First-principles data

ordered GaSe0.5S0.5 (space group #156), two-dimensional (2D) nanosheet, number of layers: 1 by r2SCAN+D3(BJ) (remark: doubtful) -> electron affinity 3.67 eV
ordered Ga1.5Al0.5NAs (space group #35), neutral gallium-on-aluminum antisite (Ga_Al), periodic cell with 32 atoms by DFT (PBEsol) (remark: doubtful) -> density of states within about 0.4 eV of the Fermi energy 0.118 states/eV per atom
Sb2S3 (space group Pnma) by GLLB-SC -> effective mass of electrons 0.51 m_e
Ta2NbC3(10-10) surface (space group #164), 8.2 Å thick film by DFT (PBEsol) -> density of states within about 0.2 eV of the Fermi energy 0.368 states/eV per atom